r2SCAN meta-GGA gives orthorhombic NbON [Fdd2] a b-axis hole mass m_h,b of 0.60 m_e, a hole effective mass along the a axis of 1.2 m_e and an effective hole mass along the crystallographic c axis of 1.8 m_e.